Simulation summary

Formula; Symmetry; Case; Method; DOS within ~0.4 eV of E_F [states/eV per atom]; Spin polarization ratio near the Fermi energy [%]; Cell spin magnetic moment [μB]; Highest spin moment of any atom [μB]
Ba2Ir3O9; I23; Co_{Ir}, 1 in every 6 substituted; mTASK; 0.311; -21.92; 1.995; 1.034